{"compound": "YAgSe2", "space_group": "P212121", "system": "(001) surface, 13.6 Å film", "method": "HSE03", "computed minimum direct band gap [eV]": 2.002}
{"compound": "BeCd3S2Te2", "space_group": "R3m, rhombohedral", "method": "r²SCAN+D4", "me* [mₑ]": 0.15}
{"compound": "PoSbI", "space_group": "C2/m", "system": "Se substituting for I, 1 in 12", "method": "PET-MAD-S 1.6+D3(BJ) (machine-learned potential)", "substitutional energy [eV]": 1.18}
{"compound": "CdI2-type NiO2", "system": "B_O defect, 1-in-18 replacement", "method": "HLE16", "computed HOMO-LUMO gap [eV]": 0.000}
{"compound": "In4GaP5", "space_group": "I-4", "system": "neutral In vacancy, 30-atom cell", "method": "r2SCAN", "total spin magnetic moment of the cell [μ_B]": 3, "largest local magnetic moment (spin contribution) [μ_B]": 0.420}
{"compound": "magnesium indium nitride Mg4In2N", "space_group": "I41/amd, tetragonal", "system": "(110) facet, 6.2 Å thick film", "method": "HSE06", "near-Fermi-level density of states (DOS, window half-width ≈ 0.2 eV) [states/eV per atom]": 0.383}
{"compound": "chalcopyrite CdGeAs2", "space_group": "I-42d, tetragonal", "method": "TPSS", "remark": "doubtful: the k-points may have missed a band edge, or a crossing of bands", "computed HOMO-LUMO gap [eV]": 0.172}
{"compound": "Mg3HgTeSe3", "space_group": "R3m, rhombohedral", "method": "HSE06", "elastic-constant Debye temperature TD [K]": 204.1}
{"compound": "magnesium silver indium telluride Mg2AgInTe4", "space_group": "I-42m, tetragonal", "system": "Sc_In defect, 1-in-5 replacement", "method": "AM05", "remark": "doubtful: it includes the strain energy of another functional's geometry", "substitutional energy [eV]": -1.40}
{"compound": "strontium iridium nitride Sr2IrN2", "space_group": "I4/mmm, tetragonal", "method": "vdW-DF-cx", "remark": "doubtful: it includes the strain energy of another functional's geometry", "ΔHf [eV atom⁻¹]": -0.68}
{"compound": "iridium platinum antimonide IrPt3Sb8", "space_group": "R-3, rhombohedral", "system": "(0001) facet, 3.7 Å thick film", "method": "PBEsol", "surface energy [J/m²]": 0.74}
{"compound": "ScPt2Zn2Ga2 intermetallic", "space_group": "R-3m, rhombohedral", "system": "neutral Sc_Ga defect, 28-site supercell", "method": "r²SCAN+D3(BJ)-ATM+SOC", "near-Fermi-level density of states (DOS, window half-width ≈ 0.4 eV) [states/eV per atom]": 0.409}